Simulation summary

Q: What does r²SCAN give for Sc₆C₃S (No. 11)?
A: The closest Sc–C contact distance is 2.22 Å and the closest Sc–S contact distance is 2.67 Å.

Q: What does r²SCAN give for Ru₂Ni₂La₃P₄ (No. 164)?
A: The closest Ni–P contact distance is 2.29 Å, the closest Ru–P contact distance is 2.33 Å and the closest La–P contact distance is 3.05 Å.

Task: estimate the r²SCAN result for PtGe (No. 12).
Answer: closest Pt–Ge contact distance 2.51 Å

Q: What does r²SCAN give for Fe8Co (I4/mmm)?
A: The closest Fe–Co contact distance is 2.45 Å and the smallest iron–iron separation d_min is 2.46 Å.

Q: What does r²SCAN give for HfCoNiZn (F-43m)?
A: The closest Hf–Co contact distance is 2.61 Å and the closest Ni–Zn contact distance is 2.61 Å.

Q: What does r²SCAN give for Mg3CuGa2 (Pnma)?
A: The closest Cu–Ga contact distance is 2.44 Å, the closest Mg–Cu contact distance is 2.72 Å and the closest Mg–Ga contact distance is 2.81 Å.

Task: estimate the r²SCAN result for Cu₄ZrY (No. 123).
Answer: smallest copper–copper separation d_min 2.65 Å, closest Zr–Cu contact distance 2.66 Å and closest Y–Cu contact distance 2.86 Å

Q: What does r²SCAN give for Mo₂AgAcO₈ (No. 164)?
A: The closest Mo–O contact distance is 1.71 Å, the closest Ac–O contact distance is 2.49 Å and the closest Ag–O contact distance is 2.55 Å.